Calculated properties

crystal & symmetry & system & functional & d$_{min}$(H-Ru) [angstrom] \\
\hline
hexagonal Ru & P6$_{3}$/mmc, no. 194 & W_Ru-H_i pair, separated by 3.32 Å, 3 host atoms adjacent to both, 6 Ru around H, 96-site supercell & r2SCAN & 1.93 \\